Calculated properties

Calculations on CuHg2GaTe4 in I-42m with HSE06 + SOC yield an intrinsic Seebeck coefficient along the a axis at 300 K of -444 uV/K, an intrinsic Seebeck coefficient along the a axis at 600 K of -255 uV/K, an intrinsic Seebeck coefficient along the a axis at 900 K of -174 uV/K, an intrinsic Seebeck coefficient along the c axis at 300 K of -491 uV/K, an intrinsic Seebeck coefficient along the c axis at 600 K of -239 uV/K and an intrinsic Seebeck coefficient along the c axis at 900 K of -154 uV/K.
Calculations on CuCd2GaSe4 in I-42m with HSE06 + SOC yield an intrinsic Seebeck coefficient along the a axis at 900 K of -569 uV/K and an intrinsic Seebeck coefficient along the c axis at 900 K of -523 uV/K.
Calculations on Sn2Sb2Te4S in P-3m1 with HSE06 + SOC yield an intrinsic Seebeck coefficient along the a axis at 300 K of -17 uV/K, an intrinsic Seebeck coefficient along the a axis at 600 K of -1 uV/K and an intrinsic Seebeck coefficient along the a axis at 900 K of 7 uV/K.
With HSE06 + SOC, we obtain for Rb2P3 in Fmmm an intrinsic Seebeck coefficient at 600 K of -27 uV/K and an intrinsic Seebeck coefficient at 900 K of 64 uV/K.
Calculations on LaCuMg2S4 in Cmcm with HSE06 + SOC yield an intrinsic Seebeck coefficient at 900 K of -492 uV/K.
Calculations on Al5P3S3 in Pmm2 with r²SCAN + SOC yield an intrinsic Seebeck coefficient along the a axis at 900 K of -261 uV/K, an undoped b-axis Seebeck coefficient at 900 K of -1214 uV/K and an intrinsic Seebeck coefficient along the c axis at 900 K of -1228 uV/K.
Calculations on Ba2Bi2S5 in C2/m with HSE06 + SOC yield an intrinsic Seebeck coefficient along the direction of highest electrical conductivity at 600 K of 70 uV/K.
With HSE06 + SOC, we obtain for K4ZnP2 in R-3m an intrinsic Seebeck coefficient along the a axis at 900 K of -792 uV/K and an intrinsic Seebeck coefficient along the c axis at 900 K of -920 uV/K.
Calculations on Ba6Hf5S16 in I4/mmm with r²SCAN + SOC (remark: The undoped crystal's own electrons and holes change the coefficient by 10 μV/K or more up to 10¹⁹ per cm³ at 900 K, and the second set's often at heavier doping and lower temperature too. Those values, of which some even have their sign reversed, hang on the gap, and on giving electrons and holes the same relaxation time. r2SCAN usually makes a gap too narrow. HSE06 gives these bands a gap of 1.32 eV) yield an intrinsic Seebeck coefficient along the c axis at 600 K of 632 uV/K.
Calculations on Be5Te3Se2 in I-4m2 with r²SCAN + SOC yield an intrinsic Seebeck coefficient at 900 K of -278 uV/K.
With HSE06 + SOC, we obtain for Ca6Si2NF in Fm-3m an intrinsic Seebeck coefficient at 300 K of -26 uV/K.
Calculations on Sr2PtTiO6 in I4/m with r²SCAN + SOC (remark: The undoped crystal's own electrons and holes change the coefficient by 10 μV/K or more up to 10¹⁸ per cm³ at 900 K, and the second set's often at heavier doping and lower temperature too. Those values hang on the gap, and on giving electrons and holes the same relaxation time. r2SCAN usually makes a gap too narrow. HSE06 gives these bands a gap of 2.48 eV) yield an intrinsic Seebeck coefficient along the c axis at 600 K of -63 uV/K.
Calculations on Rh2WO6 in P4_2/mnm with HSE06 + SOC yield an intrinsic Seebeck coefficient at 600 K of -568 uV/K.
With HSE06 + SOC, we obtain for Ca2Sc2Si2O in I4/mmm an intrinsic Seebeck coefficient along the a axis at 300 K of -66 uV/K, an intrinsic Seebeck coefficient along the a axis at 600 K of -38 uV/K, an intrinsic Seebeck coefficient along the a axis at 900 K of -21 uV/K, an intrinsic Seebeck coefficient along the c axis at 300 K of 78 uV/K, an intrinsic Seebeck coefficient along the c axis at 600 K of 106 uV/K and an intrinsic Seebeck coefficient along the c axis at 900 K of 117 uV/K.
With HSE06 + SOC, we obtain for CaCuScSe3 in P2_1/m an intrinsic Seebeck coefficient along the direction of highest electrical conductivity at 900 K of 7 uV/K.
Calculations on ordered Ba1.5Sr0.5Si in Pmc2_1 with r²SCAN + SOC (remark: The undoped crystal's own electrons and holes change the coefficient by 10 μV/K or more up to 10¹⁹ per cm³ at 600 K and up to 10²⁰ at 900 K, and the second set's often at heavier doping and lower temperature too. Those values, of which some even have their sign reversed, hang on the gap, and on giving electrons and holes the same relaxation time. r2SCAN usually makes a gap too narrow. HSE06 gives these bands a gap of 0.60 eV) yield an undoped b-axis Seebeck coefficient at 900 K of -161 uV/K.
With HSE06 + SOC, we obtain for PbCl2-type ThS2 an undoped b-axis Seebeck coefficient at 900 K of 87 uV/K.
With HSE06 + SOC, we obtain for Bi6GeTe10 in R-3m an intrinsic Seebeck coefficient at 600 K of 1 uV/K.
With r²SCAN + SOC, we obtain for Ba2BiSbS5 in Cmc2_1 (remark: The undoped crystal's own electrons and holes change the coefficient by 10 μV/K or more up to 10²⁰ per cm³ at 300 K, up to 10²⁰ at 600 K and up to 10²⁰ at 900 K, and the second set's often at heavier doping and lower temperature too. Those values hang on the gap, and on giving electrons and holes the same relaxation time. r2SCAN can close a real gap. HSE06 gives these bands a gap of 0.22 eV) an intrinsic Seebeck coefficient along the a axis at 300 K of -4 uV/K.
Calculations on Nb2NiSe2S4 in C2/m with HSE06 + SOC yield an intrinsic Seebeck coefficient at 300 K of -5 uV/K and an intrinsic Seebeck coefficient at 600 K of -6 uV/K.
Calculations on AgAuTeSe3 in P2_1/m with r²SCAN + SOC (remark: The undoped crystal's own electrons and holes change the coefficient by 10 μV/K or more up to 10¹⁹ per cm³ at 300 K, up to 10²⁰ at 600 K and up to 10²⁰ at 900 K, and the second set's often at heavier doping and lower temperature too. Those values hang on the overlap, and on giving electrons and holes the same relaxation time. r2SCAN can close a real gap. HSE06 gives these bands a gap of 0.28 eV) yield an intrinsic Seebeck coefficient at 600 K of 10 uV/K and an intrinsic Seebeck coefficient at 900 K of -1 uV/K.
Calculations on Bi3InTe6 in R3m with HSE06 + SOC yield an intrinsic Seebeck coefficient along the c axis at 300 K of 142 uV/K, an intrinsic Seebeck coefficient along the c axis at 600 K of 137 uV/K and an intrinsic Seebeck coefficient along the c axis at 900 K of 77 uV/K.
Calculations on CaGa2As2 in P6_3/mmc with r²SCAN + SOC (remark: The undoped crystal's own electrons and holes change the coefficient by 10 μV/K or more up to 10¹⁸ per cm³ at 600 K and up to 10¹⁹ at 900 K, and the second set's often at heavier doping and lower temperature too. Those values hang on the gap, and on giving electrons and holes the same relaxation time. r2SCAN usually makes a gap too narrow. HSE06 gives these bands a gap of 0.47 eV) yield an intrinsic Seebeck coefficient at 900 K of 2 uV/K.
Calculations on CoAuS2 in P6_3/mmc with HSE06 + SOC yield an intrinsic Seebeck coefficient along the a axis at 600 K of -122 uV/K.